| formula | space group | system | method | result | expt. |
|---|---|---|---|---|---|
| W₉Zr | P-6m2 | - | PET-MAD-S 1.6 (machine-learned potential) | lowest optical phonon frequency at Γ (imaginary shown as negative) -43.81 cm-1 | - |
| MgCd₂ZnO₄ | R3m | - | SevenNet-0 (machine-learned potential) | lowest optical phonon frequency at Γ (imaginary shown as negative) 42.01 cm-1 | - |
| Hf₂Zr₅N₇ | R-3m | - | SevenNet-0 (machine-learned potential) | lowest optical phonon frequency at Γ (imaginary shown as negative) 59.02 cm-1 | - |
| ZrSe | P6₃/mmc | - | PET-OMat-S (machine-learned potential) | lowest optical phonon frequency at Γ (imaginary shown as negative) 143.1 cm-1 | - |
| SrGaSnH | P3m1 | - | MACE-MPA-0 (machine-learned potential) | lowest optical phonon frequency at Γ (imaginary shown as negative) 99.73 cm-1 | - |
| InGaP₂ | P3m1 | - | DFT (PBE) | lowest optical phonon frequency at Γ (imaginary shown as negative) 44.22 cm-1 | - |
| matlockite (PbFCl) | - | - | DFT (PBEsol) | lowest optical phonon frequency at Γ (imaginary shown as negative) 43.62 cm-1 | - |
| SiGe₅ | I-4m2 | external pressure of 4.5 GPa | PET-OMAD-S (machine-learned potential) | lowest optical phonon frequency at Γ (imaginary shown as negative) 68.35 cm-1 | - |
| hexagonal close-packed yttrium | - | - | PET-OMat-S (machine-learned potential) | lowest optical phonon frequency at Γ (imaginary shown as negative) 77.25 cm-1 | - |
| Sb₂S₃ (antimony(III) sulfide) | C2/m | biaxial ε∥ = +1.5%, (001) plane | r²SCAN+D3(BJ) | lowest optical phonon frequency at Γ (imaginary shown as negative) 32.04 cm-1; ε∞ (isotropic average) 9.464; long-wavelength refractive index n∞ averaged over polarisation directions 3.076 | unstrained Sb2S3 (Pnma): refractive index 3.308 (at 1550 nm, crystalline state, ellipsometry); unstrained Sb2S3 (orthorhombic, Pnma): electronic permittivity 7.2 (in the basal plane) |
| MgCdZnSe₃ | P3m1 | - | DFT (PBE) | lowest optical phonon frequency at Γ (imaginary shown as negative) 24.10 cm-1 | - |
| InGa₃Al₂P₆ | Pm | - | DFT (PBE) | lowest optical phonon frequency at Γ (imaginary shown as negative) 63.29 cm-1; ε∞ (isotropic average) 9.844; long-wavelength refractive index n∞ averaged over polarisation directions 3.138 | - |
| ZrTa₂ | I4/mmm | - | PET-MAD-S 1.6 (machine-learned potential) | lowest optical phonon frequency at Γ (imaginary shown as negative) 122.0 cm-1 | - |
| InGa2Al2Sb5 | R3m | - | PET-OMat-S (machine-learned potential) | lowest optical phonon frequency at Γ (imaginary shown as negative) 28.74 cm-1 | - |
| MgGeN2 | R3m | -2% biaxial strain in the (0001) plane | PET-OMAD-S (machine-learned potential) | lowest optical phonon frequency at Γ (imaginary shown as negative) 129.7 cm-1 | - |
| Pb₄C₃Ge | P-43m | - | DFT (PBE) | lowest optical phonon frequency at Γ (imaginary shown as negative) 54.60 cm-1 | - |
| CrHfN₂ | P4/mmm | - | SevenNet-l3i5 (machine-learned potential) | lowest optical phonon frequency at Γ (imaginary shown as negative) -131.4 cm-1 | - |
| BaTi₂HfO₆ | P4/mmm | - | PET-OMat-S (machine-learned potential) | lowest optical phonon frequency at Γ (imaginary shown as negative) -136.9 cm-1 | - |
| RuPtNi₂ | R-3m | - | PET-OMat-S (machine-learned potential) | lowest optical phonon frequency at Γ (imaginary shown as negative) 66.43 cm-1 | - |
| MnCoNiAl | P4mm | - | SevenNet-l3i5 (machine-learned potential) | lowest optical phonon frequency at Γ (imaginary shown as negative) 181.2 cm-1 | - |
| HfZrTi₂Cr₈ | P3m1 | - | PET-OMat-S (machine-learned potential) | lowest optical phonon frequency at Γ (imaginary shown as negative) 111.8 cm-1 | - |
| fluorite calcium difluoride | - | [110] axis strained uniaxially by -0.75% | r2SCAN meta-GGA | lowest optical phonon frequency at Γ (imaginary shown as negative) 268.0 cm-1 | - |
| CuAu-ordered Ga2PAs | P-4m2 | -3% biaxial strain in the (001) plane | DFT (PBE) | lowest optical phonon frequency at Γ (imaginary shown as negative) 81.61 cm-1 | - |
| WMoSe4 | - | sheet, +2.25% uniaxial strain in its plane, at right angles to a shortest lattice vector | GFN1-xTB (tight binding) | lowest optical phonon frequency at Γ (imaginary shown as negative) 87.61 cm-1 | - |
| Zn₂SnGeO₆ | R3 | - | MACE-MPA-0 (machine-learned potential) | lowest optical phonon frequency at Γ (imaginary shown as negative) 103.6 cm-1 | - |
| Al₅GaN₆ | P31m | - | PET-OMat-S (machine-learned potential) | lowest optical phonon frequency at Γ (imaginary shown as negative) 202.8 cm-1 | - |
| BaSnTi₂O₆ | P4/mmm | - | DFT (PBE) | lowest optical phonon frequency at Γ (imaginary shown as negative) -195.4 cm-1 | - |
| Co₂AlCu | P-6m2 | - | EAM (force field) | lowest optical phonon frequency at Γ (imaginary shown as negative) 82.87 cm-1 | - |
| ZrMoO₅ | Pm | - | CHGNet 0.3.0+D3(BJ) (machine-learned potential) | lowest optical phonon frequency at Γ (imaginary shown as negative) -169.5 cm-1 | - |
| trigonal tellurium | - | biaxial ε∥ = -1.6%, (0001) plane | PET-OMat-S+D3(BJ) (machine-learned potential) | lowest optical phonon frequency at Γ (imaginary shown as negative) 78.54 cm-1 | - |
| LaYTa₂O₈ | P2 | - | SevenNet-l3i5 (machine-learned potential) | lowest optical phonon frequency at Γ (imaginary shown as negative) 94.97 cm-1 | - |
| Ca3GeS | Pnma | - | DFT (PBEsol) | lowest optical phonon frequency at Γ (imaginary shown as negative) 37.91 cm-1 | - |